Simulation summary

Carbon at the nitrogen position (C_N) (next to 1 B) in trigonal GaAlB2N4 in P3m1 (1 in every 16 substituted) was studied in LDA, where its ΔE_sub equals 4.14 eV.

Ge was studied in PBEsol, where its incompressibility equals 68 GPa. In the lab, it shows a bulk modulus of 75 GPa (diamond, 300 K).

Within PBE, GeHf3O8 in C2 is found to have a lattice parameter along the a axis of 8.769 Å, a cell length b of 8.769 Å and a c lattice constant of 8.774 Å.

Zinc at the gallium position (Zn_Ga) (next to 4 As) in trigonal InGaPAs in P3m1 (1 in every 9 substituted) was studied in PBE+D3(BJ) (remark: doubtful: it includes the strain energy of another functional's geometry), where its ΔE_sub equals 0.73 eV.